* hexagonal Co3Ge2SiTi3 in P-62m, (0001) in-plane biaxial strain of -1%: LDA (remark: doubtful: the average over energy may be far from the value at the Fermi level itself, and can even change the other way) D(E) averaged from about 0.2 eV below to about 0.2 eV above E_F 0.840 states/eV per atom
* cubic C3GeW4 in P-43m: PBE D(E) averaged from about 0.2 eV below to about 0.2 eV above E_F 0.462 states/eV per atom
* monoclinic HgSeSnTe in Pm: rVV10 D(E) averaged from about 0.2 eV below to about 0.2 eV above E_F 0.434 states/eV per atom
* IrCuAl2 in P4/mmm: PBE D(E) averaged from about 0.2 eV below to about 0.2 eV above E_F 0.276 states/eV per atom, Fermi velocity averaged over the Fermi surface 7.057 10⁵ m/s
* Al4Se3Te3 in P2/m, +1.5% biaxial strain in the (001) plane, other dimensions held: PBE+D3(BJ) D(E) averaged from about 0.2 eV below to about 0.2 eV above E_F 0.163 states/eV per atom, strain energy 4.305 meV/atom, mean biaxial stress (tension positive) 1.993 GPa
* CrPAs in C2/m, +4.5% shear strain between [010] and [001]: r²SCAN D(E) averaged from about 0.2 eV below to about 0.2 eV above E_F 0.191 states/eV per atom
* monoclinic PtSe4V in C2/m, (100) in-plane biaxial strain of -1.6%: RPBE D(E) averaged from about 0.2 eV below to about 0.2 eV above E_F 0.407 states/eV per atom, spin polarization near the Fermi level 60.09 %, highest spin magnetic moment among all atomic sites 1.371 μB
* orthorhombic AgNb3PtW3 in Pmmm, lattice fixed to that of W3Mo3PtAg: LDA (VWN) D(E) averaged from about 0.2 eV below to about 0.2 eV above E_F 0.968 states/eV per atom
* trigonal Pt2Se6Ti in P-3m1: LDA D(E) averaged from about 0.2 eV below to about 0.2 eV above E_F 0.286 states/eV per atom
* rock-salt LaSe in Fm-3m: PBEsol D(E) averaged from about 0.2 eV below to about 0.2 eV above E_F 0.595 states/eV per atom, Fermi velocity averaged over the Fermi surface 6.866 10⁵ m/s
* trigonal BaCOSi in P3m1, lattice fixed to that of EuSiCO: r²SCAN D(E) averaged from about 0.2 eV below to about 0.2 eV above E_F 0.896 states/eV per atom
* alpha-Sn: LDA D(E) averaged from about 0.2 eV below to about 0.2 eV above E_F 0.078 states/eV per atom
* trigonal CoRh in P3m1: PBE D(E) averaged from about 0.2 eV below to about 0.2 eV above E_F 1.257 states/eV per atom, Fermi velocity averaged over the Fermi surface 3.014 10⁵ m/s, spin polarization near the Fermi level -9.14 %, highest spin magnetic moment among all atomic sites 1.695 μB
* 1T-Se2Ta: optB88-vdW D(E) averaged from about 0.2 eV below to about 0.2 eV above E_F 0.564 states/eV per atom, Fermi velocity averaged over the Fermi surface 4.772 10⁵ m/s, Voigt–Reuss–Hill shear modulus 25.87 GPa, VRH-averaged elastic modulus E 63.94 GPa, energy relative to the 2H phase 8.90 meV/atom, isotropic Poisson ratio (VRH) 0.236
* rhombohedral AgAuCoPb in R-3m, pressurized to 5 GPa: PBEsol D(E) averaged from about 0.2 eV below to about 0.2 eV above E_F 0.962 states/eV per atom, spin polarization near the Fermi level -67.40 %, highest spin magnetic moment among all atomic sites 1.388 μB
* cubic Ru3Ta in Pm-3m: PBEsol D(E) averaged from about 0.2 eV below to about 0.2 eV above E_F 1.152 states/eV per atom, Fermi velocity averaged over the Fermi surface 4.675 10⁵ m/s